Computed values

LDA run on manganese(III) fluoride (space group Pm-3m), ISPIN = 1 (remark: doubtful: it includes the strain energy of another functional's geometry) finished: energy referenced to the solution from a ferromagnetic initial guess = 1474 meV per Mn atom
r²SCAN+rVV10 run on Nb2Sn3SSe9 (space group P3m1), +3% biaxial strain in the (0001) plane finished: volume = 25.2 Å³ per atom